Crystal; Case; Method; ΔE vs. the undeformed cell [meV per atom]; Longitudinal stress in uniaxial tension (+) or compression (−) [GPa]
epsilon-Mn₄N; +1.5% uniaxial strain along [001], other dimensions held; PET-OMat-S (machine-learned potential); 2.496; 5.019
rutile PbO₂; +0.75% uniaxial strain along [100]; B3LYP; -0.203; 0.169